Within DFT-LDA, CrSCl (P3m1, trigonal) (at 4 gigapascals) is found to have a total magnetic moment per atom of 1.00 μB/atom.
Within hybrid DFT (HSE06), CuMoO$_4$ (C2/c, monoclinic) is found to have a total magnetic moment per atom of 0.17 μB/atom.
V$_2$Sn$_3$S$_2$Se$_8$ (P3m1, trigonal) was studied in rev-vdW-DF2, where its total magnetic moment per atom equals 0.15 μB/atom.
TiCo$_2$Ge (P4$_2$/mmc, tetragonal) was studied in DFT (r2SCAN), where its total magnetic moment per atom equals 0.50 μB/atom. When TiCo2Ge (Fm-3m) is measured, the saturation moment per atom is 0.5 μB (low temperature compared to Tc, SQUID magnetometry).
Within DFT (r2SCAN), Zr$_2$Ti$_2$Fe$_2$As$_3$ (Imm2, orthorhombic) is found to have a total magnetic moment per atom of 0.48 μB/atom.
Within PBEsol+SOC, CaLaMn$_4$Ge$_4$ (P4/mmm, tetragonal) is found to have a total magnetic moment per atom of 0.78 μB/atom.
Within vdW-DF2, MnMoO4 (P4/nbm) (on the lattice of CaMoO4) is found to have a total magnetic moment per atom of 0.83 μB/atom.
CoFe$_3$Ni$_4$ (P4/mmm, tetragonal) (under +4.5% shear between [100] and [001]) was studied in DFT (PBEsol) (remark: doubtful), where its total magnetic moment per atom equals 1.47 μB/atom.
Within r²SCAN+rVV10, MnN$_2$Se$_2$ (P$\bar{3}$m1, trigonal) (ε$_{biax}$ = +3% in the (0001) plane, all other strains zero) is found to have a total magnetic moment per atom of 0.60 μB/atom.
Co2Pt (C2/m) (spins up-up-down-down) was studied in DFT-LDA, where its total magnetic moment per atom equals 0.00 μB/atom.
YCuF$_6$ (R$\bar{3}$, rhombohedral) was studied in PBEsol+U, where its total magnetic moment per atom equals 0.25 μB/atom.
Within hybrid DFT (HSE06), CaCu$_3$O$_4$ (Cmmm, orthorhombic) (remark: doubtful) is found to have a total magnetic moment per atom of 0.12 μB/atom.
Ni$_5$Co$_2$Sn (I4/mmm, tetragonal) was studied in PBEsol+SOC, where its total magnetic moment per atom equals 0.62 μB/atom.
Within AM05+SOC, Hf$_2$VS$_6$ (R$\bar{3}$, rhombohedral) (at 3 gigapascals) is found to have a total magnetic moment per atom of 0.11 μB/atom.
Within rev-vdW-DF2, HfMoSn$_2$Se$_8$ (C2/m, monoclinic) (ε$_{biax}$ = -2.25% in the (010) plane, all other strains zero) is found to have a total magnetic moment per atom of 0.00 μB/atom.
VHf2Pt2S10 (P-3m1) was studied in PBE0, where its total magnetic moment per atom equals 0.07 μB/atom.